RPBE//r²SCAN+rVV10 gives Ge(100)-(2×1):H (one H per dimer atom) with 12.5 O per nm² adsorbed (lateral cell area of 1.28 nm²) (remark: a rebuilt layer, which a real surface needn't reach; r2SCAN+rVV10 missed its lab check on level shifts) a shift of the vacuum level from the unmodified surface (against the potential deep in the slab) of 1.52 eV.